Simulation summary

When orthorhombic CaTcO₃ (Pnma) is calculated with r2SCAN, the maximum on-site magnetic moment is 1.53 μ_B, the μ0M is 0.00 T and the energy of the lowest non-ferromagnetic order relative to the ferromagnetic state is -241 meV per magnetic atom.